## CrIr₃(311) surface (#221), 4.6 Å thick film
r²SCAN results
remark: doubtful
work function φ: 5.15 eV

## Ba3Au4Cu2 (C2/m), (010) surface, 6.9 Å film
PBEsol results
work function φ: 3.04 eV

## HfZrNbS₆ (#149), free-standing 2D crystal, 1-layer
r²SCAN results
work function φ: 5.46 eV

## Ru₅Rh(112̄0) surface (#187), 6.7 Å thick film
r²SCAN results
work function φ: 4.47 eV

## TaWSi(010) surface (#46), 9.0 Å thick film
PBEsol results
work function φ: 4.10 eV

## Cs₃Rb₃Bi₂(112̄0) surface (#156), 9.7 Å thick film
PBEsol results
remark: doubtful
work function φ: 2.42 eV

## Sr₂Ag₂Ga(010) surface (#15), 12.1 Å thick film
r²SCAN+rVV10 results
work function φ: 2.95 eV

## ScAu2Si (Cmcm), (001) surface, 6.9 Å film
PBEsol results
work function φ: 4.82 eV

## MnAuCuAl(110) surface (#216), 8.6 Å thick film
r²SCAN results
remark: doubtful
work function φ: 4.58 eV

## In₂Te, thin (100)-oriented layer, roughly 9 Å in thickness, outermost In sites occupied by Tl
SOGGA results
work function φ: 3.54 eV

## LaYRuPd(110) surface (#216), 4.9 Å thick film
HSE06 results
work function φ: 2.94 eV

## KAgF₃(100) surface (#62), 12.3 Å thick film
HISS results
work function φ: 6.83 eV